At the r²SCAN+rVV10 level, Na6AsPS8 (No. 6) (uniaxially strained by +1% along [001]) (remark: doubtful) shows an electron effective mass of 1.97 m_e.

At the SCAN level, HgAl4As4Se (R3m) shows an electron effective mass of 0.12 m_e.

According to r²SCAN+D4, C12H14N4O6Zn (No. 2) has an electron effective mass of 1.77 m_e.

At the PBEsol+U level, ScCuS2O8 (C2/m) (remark: doubtful) shows an electron effective mass of 2.45 m_e.

At the r²SCAN+D3(BJ) level, beta-PbO (Pbcm) (+1.6% uniaxial strain along [001]) shows an electron effective mass of 0.34 m_e.

At the DFT (PBEsol) level, Sc2CuAgO4 (P-6m2) shows an electron effective mass of 0.77 m_e.

At the DFT-LDA level, C4H4Br2 (P-1) (on the lattice of C4H4I2) shows an electron effective mass of 2.18 m_e.

At the r²SCAN+D3(BJ) level, La2GeBr2 (No. 164) shows an electron effective mass of 0.38 m_e.

According to PBEsol+D3(BJ), Al5As4Bi (I-4) (remark: doubtful) has an electron effective mass of 0.35 m_e.

According to mTASK, InCdCrBr6 (No. 149) has an electron effective mass of 1.38 m_e.

According to rVV10, C20F18 (No. 5) (remark: doubtful) has an electron effective mass of 7.81 m_e.

According to r2SCAN meta-GGA, KAsHf2O6 (No. 38) has an electron effective mass of 1.25 m_e.